Computed values

Within DD-RSH-CAM, gallium at the boron position in zinc-blende BP is found to have a shortest Ga–P bond length, q = 0 of 2.18 Å and a gallium displacement from the lattice site in the 0 charge state of 0.02 Å.